Calculated properties

When pyrite FeS2 (space group Pa-3) is calculated with HSEsol, the calculated energy gap is 1.80 eV.
We ran GGA-PBE on cesium barium bromide (Cs4BaBr6) (space group R-3c) (uniaxial [11-20] strain of +3.6%, laterally clamped) and found that its energy difference ΔE with respect to the unstrained lattice is 2.245 meV atom⁻¹ and its axial stress under uniaxial loading (tensile positive) is 0.402 GPa.